First-principles data

According to PBE, a neutral vacancy on the Hf sublattice (VHf) (site 1 of 2) in ordered Hf0.75Zr0.25O2 (P-4m2) (supercell size: 48 atoms, reference: pure elements) has an E_form of 16.10 eV. At the rev-vdW-DF2 level, a neutral W antisite on the Te site (WTe) (site 2 of 3) in MoWSTe3 (P3m1) (supercell size: 24 atoms, reference: pure elements) shows an E_form of 4.81 eV. According to PBEsol, a neutral Al interstitial in AlAs (Imm2) (under -1.6% of biaxial strain in the (110) plane, 32-atom cell, Al-rich) has an E_form of 3.54 eV. According to LAK, a neutral Zr interstitial (Zr(i)) in ordered Hf0.25Zr0.75O2 (I-42m) (supercell size: 24 atoms, reference: pure elements) (remark: doubtful: it includes the strain energy of another functional's geometry) has an E_form of 4.82 eV. According to LAK, a neutral vacancy on the Si sublattice (VSi) (site 14 of 15) in ordered Ge0.0625Si0.9375 (Cm) (48-atom supercell, Si-rich conditions) (remark: doubtful: it includes the strain energy of another functional's geometry) has an E_form of 3.16 eV. At the r2SCAN level, a neutral vacancy on the Hf sublattice (VHf) in ordered Hf0.75Ti0.25N (Pm-3m) (supercell size: 32 atoms, reference: pure elements) (remark: doubtful) shows an E_form of 2.40 eV. At the LDA level, a neutral Bi interstitial (Bi(i)) in Bi4O4Cl3Br (Amm2) (supercell size: 24 atoms, reference: pure elements) (remark: doubtful: it includes the strain energy of another functional's geometry) shows an E_form of 2.39 eV. According to PET-MAD-S 1.6 (machine-learned potential), a neutral Ti antisite on the Cu site (TiCu) in intermetallic Ti2CuAl (Pmmm) (supercell size: 32 atoms, reference: pure elements) has an E_form of 0.63 eV. According to r2SCAN, a neutral vacancy on the Hg sublattice (VHg) (next to 3 Se and 1 Te) in Hg2Cd2Se3Te (Pm) (supercell size: 32 atoms, reference: pure elements) (remark: doubtful: it includes the strain energy of another functional's geometry) has an E_form of 1.78 eV. At the PBE+D3(BJ) level, a neutral vacancy on the S sublattice (VS) (site 2 of 6) in InSb3S6 (Cm) (supercell size: 30 atoms, reference: pure elements) shows an E_form of 1.64 eV. At the PBEsol level, a neutral vacancy on the Be sublattice (VBe) in BeTiB (beryllium titanium boride) (P-6m2) (supercell size: 24 atoms, reference: pure elements) (remark: doubtful: it includes the strain energy of another functional's geometry) shows an E_form of 2.73 eV. At the PBEsol level, a neutral La interstitial (La(i)) in hexagonal lanthanum oxide (30-atom supercell, La-rich conditions) shows an E_form of 4.72 eV. At the RPBE level, a neutral Ti vacancy in WTiCAl (R3m) (28-atom cell, from the pure elements) (remark: doubtful: it includes the strain energy of another functional's geometry) shows an E_form of 2.76 eV. At the optB88-vdW level, a neutral O interstitial (O(i)) in CuBaB2O5 (C2) (supercell size: 27 atoms, reference: pure elements) (remark: doubtful: it includes the strain energy of another functional's geometry) shows an E_form of 0.48 eV. At the PBE level, a neutral Zn antisite on the Li site (ZnLi) in ZnLi2OSe (P4/mmm) (supercell size: 40 atoms, reference: pure elements) shows an E_form of 2.04 eV. According to r2SCAN, a neutral vacancy on the Hf sublattice (VHf) in HfPtSi (hafnium platinum silicide) (Pnma) (supercell size: 24 atoms, reference: pure elements) has an E_form of 3.56 eV.